At the DFT-PBEsol level, Ti2MoNiSi4 (space group Pm, #6) shows a volume per atom of 13.9 Å³ per atom.
According to DFT (r2SCAN), NbVO5 (space group P2/m, #10) has a ΔE_f of -2.63 eV atom⁻¹.
According to MACE-MPA-0+D3(BJ) (machine-learned potential), half-Heusler TiNiSn has a ΔE_f of -0.55 eV atom⁻¹.
At the HSE06@PBE level, the (010) surface plane of K4HfCS6 (space group Imm2, #44) (17.0 Å thick film) shows a calculated energy gap of 2.72 eV.
According to DFT (r2SCAN), the neutral point defect Ru_Ta in ScTaRu2Si2 (space group Pmn21, #31) (24-atom cell, μ_i = μ_i(pure element)) (remark: doubtful: it includes the strain energy of another functional's geometry) has an energy of formation of 0.92 eV.
At the DFT-PBEsol level, the (010) surface plane of MgIn2 (space group C2/m, #12) (10.8 Å thick film) shows a γ_surf of 0.65 J/m^2.
At the DFT-PBEsol level, the (11-20) surface of LiInO2 (space group R-3m) (9.5 Å film) shows a γ_surf of 1.44 J/m^2.
At the DFT-PBEsol level, KAgSb2S4 (space group C2) shows a mass per unit volume of 4.147 g/cc, a mean nearest-neighbour distance of 2.530 angstrom, a lattice parameter a of 8.191 angstrom, a unit-cell parameter b of 8.989 angstrom, a lattice constant c of 6.772 angstrom and a β (conventional cell) of 123.6 °.